Simulation summary

1. orthorhombic HfTiB2 in Pmc2_1: r²SCAN E_form -0.82 eV atom⁻¹
2. tetragonal PrRu2Si2 in I4/mmm: r²SCAN E_form -0.93 eV atom⁻¹
3. ReB2-type ruthenium diboride: optB86b-vdW E_form -0.27 eV atom⁻¹
4. orthorhombic Li10Au3Zn4GaAl2As10 in C222: HSE E_form -0.58 eV atom⁻¹
5. monoclinic Cs7Ag4 in C2/m: GGA-PBEsol E_form 0.05 eV atom⁻¹
6. 2H-cuprous ferrite in P6_3/mmc: r2SCAN+U E_form -1.27 eV atom⁻¹; vs experiment: CuFeO2 (α): formation enthalpy = -513 kJ/mol (298 K)
7. monoclinic SnMo5O8 in P2_1/c: r²SCAN E_form -1.80 eV atom⁻¹
8. orthorhombic CaTm5MgS8 in Immm: GGA-PBEsol E_form -2.01 eV atom⁻¹